DFT results

monoclinic ZrO2 (P21/c), Be on Zr's site, charge -1, spin 1/2, about C1 symmetry, nucleus: Zr with 7 O at 2.04 to 2.27 Å, 2.27 Å from the atom with the most spin
functional: HSE06 hybrid DFT
remark: this charge is never the stable one
C_Q(⁹¹Zr): -25.4 MHz
η_Q: 0.20
local spin population from Voronoi analysis: -0.006 electrons
l = 0 projected spin population in the atom's PAW sphere: -0.001 electrons
site-projected net spin of p character (PAW sphere): -0.001 electrons
d-projected spin magnetization within the atom's PAW sphere: -0.004 electrons

HfZrO4 (Pc), v_Zr–W_Hf complex, polar orthorhombic phase, Hf and Zr in alternate (001) planes, charge -3, spin 1/2, about C1 symmetry, nucleus: Zr with 7 O at 2.03 to 2.26 Å, 3.75 Å from the atom with the most spin
functional: r²SCAN on HSE06 geometries
remark: not checked against measurements; the sign means little, as η is near 1
C_Q(⁹¹Zr): 31.7 MHz

ZrSiO4 (I41/amd), F_O center, charge 0, spin 1/2, about Cs symmetry, nucleus: Zr with 8 O at 2.12 to 2.31 Å, 3.63 Å from the atom with the most spin
functional: DD-PBE0 on HSE06 geometries
remark: not checked against measurements; this charge is never the stable one
C_Q(⁹¹Zr): -22.9 MHz

monoclinic HfO2 (P21/c), Zr_Hf–La_Hf complex, charge 0, spin 1/2, about C1 symmetry, nucleus: Zr with 7 O at 1.97 to 2.27 Å, part of the defect, 3.89 Å from the atom with the most spin
functional: DD-PBE0 on HSE06 geometries
C_Q(⁹¹Zr): 31.0 MHz
local spin population from Voronoi analysis: 0.000 electrons